First-principles data

According to AFQMC on cohesion (against r2SCAN), ScAsO3 in R3m has a correction by AFQMC to the cohesive energy of -0.01 eV per atom.

According to r2SCAN+rVV10, the rubidium sodium zirconium sulfide RbNaZrS3 in C2/c has a density of 3.05 g/cm³, an energy above competing phases of 34 meV/atom and a cohesive energy of 4.56 eV/atom.

According to r2SCAN, Cs3Au3As2 in R-3m has a formation energy of -0.61 eV/atom.

At the HSE06 level, BeZnSi2P4 in I-4 shows a computed band gap of 1.95 eV.

At the r2SCAN+U level, the (10-1) facet of manganese gallium fluoride MnGa2F6 in C2/c (remark: perhaps lowered by a distortion) shows a surface energy of 0.48 J/m2.

According to r2SCAN, the (20-1) surface of monoclinic Cr5Te8 in C2/m has a work function of 4.89 eV.

At the r2SCAN level, SrTeO3 in P21/m shows a net magnetic moment of 0.00 μB/atom.

At the r2SCAN level, the titanium tungsten nitride Ti3WN4 in Pm-3m shows a computed band gap of 0.00 eV.